r²SCAN predicts that tellurium dioxide [P3221, no. 154] has a mass per unit volume of 5.60 g/cm3, an energy above the lowest-energy combination of other phases of -61 meV per atom and a cohesive energy per atom of 3.71 eV per atom. In experiments on TeO2 (P41212), the cohesive energy is 3.57 eV per atom (heats of formation). In experiments on TeO2 (paratellurite, P41212), the density is 5.9 g/cm³ (single crystal, 293 K). r²SCAN predicts that Gd2Ni2O7 [Fd-3m, no. 227] has a mass per unit volume of 7.43 g/cm3, an energy above the lowest-energy combination of other phases of 54 meV per atom and a cohesive energy per atom of 5.57 eV per atom. r²SCAN gives Mg2InN [P63/mmc, no. 194] a mass per unit volume of 4.10 g/cm3, a cohesive energy per atom of 3.16 eV per atom and a DOS at the Fermi level of 0.238 per eV per atom. r²SCAN predicts that KBaHfTaO6 [F-43m, no. 216] has a mass per unit volume of 7.66 g/cm3 and a cohesive energy per atom of 6.73 eV per atom. GGA-PBEsol predicts that Ti6Os5Zn [P4/mmm, no. 123] has a mass per unit volume of 12.51 g/cm3 and a DOS at the Fermi level of 0.23 per eV per atom. optB86b-vdW predicts that In3Te4 [R-3m, no. 166] has a mass per unit volume of 6.56 g/cm3, an energy above the lowest-energy combination of other phases of -7 meV per atom and a DOS at the Fermi level of 0.22 per eV per atom. r²SCAN predicts that CoGa3 [P42/mnm] has a mass per unit volume of 7.28 g/cm3, an energy above the lowest-energy combination of other phases of -31 meV per atom, a cohesive energy per atom of 3.50 eV per atom and a DOS at the Fermi level of 0.20 per eV per atom. r2SCAN+rVV10 predicts that BaCd4S5 [P-4m2, no. 115] has a mass per unit volume of 4.87 g/cm3, an energy above the lowest-energy combination of other phases of 46 meV per atom and a cohesive energy per atom of 3.38 eV per atom.